1. bare RuAl(110), Ru atom (in C14H17Ru; bonded to 8 C, and to 2 Al and Ru of the surface) of reacted Ru(EtCp)2 (split into C14H17Ru (on Al and Ru) and H (on Ru)), coverage 1.00 per nm²: RPBE ΔSCF on r2SCAN+rVV10 geometries (remark: not checked against measurements; other products may be lower; less sure for a transition metal in a compound) core-level Ru 3d5/2 binding-energy shift (relative to Ru bonded to 10 C in gaseous Ru(EtCp)2, after adding the adsorbate-free surface's work function) -0.78 eV